Formula	Symmetry	Case	Method	Remark	Result
Si(100)-(2×1)-H phase with all dimers doubly occupied as H–Si–Si–H	-	band of the antisymmetric stretch of H bonded to two B (the lower in wavenumber of 2 such; one mode per cell) at the reacting site after the step Si-H* + B2H6 → Si-B2H5* + H2, cell covering 1.2 square nanometres	rev-vdW-DF2	the product may have lower forms	harmonic vibrational frequency 1597 cm-1
amorphous hydrogenated silicon-rich nitride (SiN:H) with 13 atomic percent hydrogen (simulation cell Si52N56H16)	-	reaction Si-Si + NH3 → Si-NH2 + H-Si of one molecule with one Si-Si bond, at a single typical bond 2.36 Å long, where the attacked atom has 1 Si–H, 2 Si–N and 1 Si–Si bonds and the leaving atom has 3 Si–N and 1 Si–Si, its back-bonds at 104°, 107° and 116° to the reacting bond	rev-vdW-DF2 on r²SCAN+rVV10 geometries	the same calculation in r2SCAN+rVV10 missed its lab check on reaction energies; the glass is a bond-switching model	ΔE_rxn (vs. free molecule + empty glass, negative = favourable) 0.68 eV
hydroxylated α-Al2O3(0001), with 15.3 bridging OH per nm²	-	band of the rock of CH3 bonded to Si (the 2nd highest in wavenumber of 3 such; 2 modes per cell) at the reacting site before the step O-SiMe3* + ZnEt2 → O-ZnEt* + SiMe3Et (earlier: SiMe3(NMe2) binds at O-H and loses NMe2 as HNMe2), 1.4 nm² cell	PBEsol	not checked against measurements; rough, from few k-points	in-plane IR intensity per cell (x + y) 440 km/mol
rutile stannic oxide	P42/mnm, No. 136	calcium replacing tin (Ca_Sn), energetically preferred configuration in each charge state	DD-r²SCAN	not checked against measurements	lowest principal value of the force dipole tensor at defect charge q = -2, Fermi level at the top of the valence band (positive when it dilates the crystal) 12.6 eV; median eigenvalue of P_ij for q = -2 and E_F = E_v (positive = lattice expansion) 19.1 eV; largest principal value of the elastic dipole tensor in charge state -2 with the Fermi level at the VBM (positive for lattice expansion) 21.0 eV